Task: estimate the PBEsol on rescaled r2SCAN geometries result for a freestanding 2.28-nm-thick (112)-oriented thin film of tetragonal Al₃Ti (I4/mmm) (D022 structure, 10 atomic layers, 300 K, current along [11-1]) (remark: not checked against measurements; functionals differ widely on its moments).
Answer: G_ball/W 10.7 G₀/nm, Sharvin conductance per unit area 0.363 ×10¹⁵ S/m², ballistic G/A as a fraction of the bulk value 0.705 and (σ/τ)/(σ/τ)_bulk at equal constant τ 0.430

Q: What does r2SCAN-D4//ωB97X-D3(BJ) give for the gas-phase dissociative ionization e⁻ + MoO2(NH2)(iPr-amd) → MoO2(NH2)⁺ + iPr-amd + 2 e⁻ (iPr-amd: N,N'-diisopropylacetamidinato) (remark: not checked against measurements)?
A: The thermochemical reaction threshold ΔE(0 K) is 12.15 eV.

Q: What does r2SCAN on r2SCAN+rVV10 geometries give for a surface Sn atom (bonded to 5 O, and to O of the adsorbate; 1.5 Å below the adsorbate-free surface's top heavy atom; one of 2 alike) beside reacted HCOOH (split into CHO2 (on Sn) and H (on O)) on bare rutile SnO2(110) (coverage 0.78 per nm²) (remark: other products may be lower)?
A: The Bader atomic charge q(Sn) in the electronic ground state is 2.57 e and the final-state Bader charge of Sn, including the core-hole charge is 2.87 e.

Q: What does DD-r2SCAN + one-dimensional multiphonon theory with HSE06 coupling give for B on Si's site next to a vacancy of N in β-Si3N4 (P63/m) (on the N site with 3 Si neighbours at a mean 1.73 Å, net spin 0 μB at charge 0 and 1 μB at charge -1) (remark: one charge is never the lowest (negative U); from an extrapolated curve; such values missed their lab check badly, and real capture can be far faster)?
A: The electron capture cross-section σn at room temperature via direct multiphonon emission, defect charge q = 0 before capture is 4.6e-17 cm².

Task: estimate the rev-vdW-DF2 result for Pd in place of one Ni atom 5.2 Å below the ferromagnetic Ni(100) surface.
Answer: Pd height above the topmost atoms of the clean surface -5.16 Å, Δr(Pd) relative to the lattice site 0.03 Å, shortest Pd–Ni distance 2.51 Å, Bader charge on Pd -0.31 e, change in slab magnetic moment Δμ -0.2 μ_B and maximum host-atom displacement 0.09 Å

Q: What does r2SCAN with half a core hole give for the mean spectrum of 8 random O atoms in amorphous In-Zn oxide (In:Zn = 2:1) (defect-free, quenched sample 3, 1 eV broadening, energy scale calibrated to ZnO's measured peak) (remark: such values missed their lab check; a learned potential made the glass)?
A: The E_onset (O K-edge, σ = 0.25 Mb) is 531.42 eV, the center of gravity of the O K-edge absorption from 528 to 548 eV is 538.53 eV, the O K-edge XANES peak energy (peak 1 of 3) is 533.5 eV, the E_peak (O K-edge XAS, 2nd of 3 peaks) is 536.4 eV and the O K-edge absorption peak energy (3rd of 3 peaks) is 540.1 eV.

Task: estimate the LAK on r2SCAN geometries result for an O atom (bonded to 3 Ga; 3.38 Å from the defect) at interstitial H (charge -1; as H on metal; nearest metals Ga at 1.7 Å, Zn at 1.9 Å, Ga at 2.5 Å, Ga at 2.6 Å and Ga at 3.2 Å) in amorphous InGaZnO_x (In/Ga/Zn molar ratio 1/4/1) (remark: such values missed their lab check; a learned potential made the glass; usually not the lowest form at this charge).
Answer: ¹⁷O quadrupolar coupling constant C_Q 5.03 MHz

Task: estimate the HISS + transition-state theory with a kT/h prefactor result for a regular Si-O bond near the interface of SiO2 on the polar faces of 4H-SiC (model 3) (0.2 Å into the amorphous SiO2 from interface 1, the Si face, (0001), of 4H-SiC against SiO2, total charge 0, reaction: Si-O + HF → Si-F + H-O) (remark: one path at one site in one model; not checked against measurements).
Answer: log10 kf (kf in s⁻¹, ZPE-corrected) at 125 °C 2.5, log10 kf (kf in s⁻¹, ZPE-corrected) at 400 °C 7.0, common logarithm of the zero-point-corrected back-reaction rate in s⁻¹ at 125 °C -8.2 and common logarithm of the zero-point-corrected back-reaction rate in s⁻¹ at 400 °C 0.6

Q: What does rev-vdW-DF2 give for the reaction Rh(Me-amd)(CO)2* + H* → Rh(CO)2* + HMe-amd* on Rh(111) precovered with 10.2 H per nm² (1.57 nm² cell, HMe-amd: N,N'-dimethylacetamidine, Me-amd: N,N'-dimethylacetamidinate) (remark: this method missed its lab check on clean surfaces' barriers; a ligand is bound by another atom than usual; the barrier may be far too high, as the path may not begin at the reactant's lowest pose; DFT didn't follow the whole path)?
A: The activation barrier with respect to the separately adsorbed reactants is 1.05 eV.

Task: estimate the PBEsol on r2SCAN geometries result for substitutional Nb on the Ta site in amorphous Ni₅₀Ta₅₀ (mean over sites) (remark: the same calculation in r2SCAN missed its lab check; a learned potential made the glass; only 1 site gave a value; sites were chosen for an easy hop of the host's atom).
Answer: activation energy of the vacancy hop relative to that of Ta itself (difference in barriers minus vacancy binding) -0.07 eV

Task: estimate the r2SCAN ΔSCF on r2SCAN+rVV10 geometries result for a surface Ta atom (bonded to 5 N, and to F of the adsorbate; 0.6 Å below the adsorbate-free surface's top heavy atom; one of 3 alike) beside intact adsorbed WF6 on clean c-TaN(100) with a distorted structure (coverage 0.65 per nm²) (remark: its lab check passed, but had no case like this; the thin slab distorts; the surface is metastable, as it has a lower form; a lower magnetic state wasn't used; the slab is probably too thin, so it may be 0.4 eV off; its calibration, in a metal, may not carry over; a bond of the surface opens).
Answer: BE(Ta 4f7/2) relative to the Fermi edge with single-line experimental calibration 24.13 eV

Task: estimate the DD-PBE0 on HSE06 geometries result for a substitutional Ga impurity at the Zr site (GaZr) in monoclinic ZrO₂ (charge +2, spin 3/2, about C1 symmetry) (remark: a lower, rearranged state exists).
Answer: total spin population on the Ga atoms -0.01 electrons, total spin population on the O atoms 3.11 electrons and total spin population on the Zr atoms -0.10 electrons

Q: What does PBEsol ΔSCF on r2SCAN geometries give for the N–Zr complex (NO–ZrSi) in alpha-quartz SiO₂ (P3₂21) (charge +1, atom: O with 1 N at 1.47 Å, 1 Si at 1.67 Å and 1 Zr at 2.66 Å, 1.4 Å from the defect) (remark: such values missed their lab check)?
A: The O 1s core-level shift relative to the perfect crystal is 1.18 eV.

Task: estimate the HSE06-D3(BJ)//r2SCAN+rVV10 result for the etch step CF3I(g) → CF3 (on 1 Si) + I (on 1 Si) (CF3I breaking its C-I bond) on clean silicon (100) surface with buckled dimers in a p(2×2) arrangement (1.18 nm² cell) (remark: not checked against measurements).
Answer: activation energy Ea with respect to the adsorbed reactant state 0.37 eV, transition-state energy relative to the separated reactants -0.34 eV and Ea (reverse) 3.09 eV

Q: What does r2SCAN give for substitutional Pd on the W site in amorphous W₄N (mean over sites) (remark: not checked against measurements; a learned potential made the glass; sites were chosen for an easy hop of the host's atom)?
A: The ΔE‡ for the hop into a neighboring W vacancy is 0.51 eV.

Task: estimate the r2SCAN with half a core hole result for an O atom (neighbours Ga at 1.85 Å (which has 4 O), Ga at 1.86 Å (5 O), Ga at 1.92 Å (5 O)) in amorphous ternary oxide containing gallium and zinc in a mole ratio of 5 to 1 (defect-free, quenched sample 5, 1 eV broadening, energy scale calibrated to ZnO's measured peak) (remark: such values missed their lab check; a learned potential made the glass).
Answer: E_onset (O K-edge, σ = 0.25 Mb) 532.81 eV, center of gravity of the O K-edge absorption from 528 to 548 eV 539.87 eV, O K-edge XANES peak energy (peak 1 of 3) 535.4 eV, E_peak (O K-edge XAS, 2nd of 3 peaks) 539.0 eV and O K-edge absorption peak energy (3rd of 3 peaks) 542.4 eV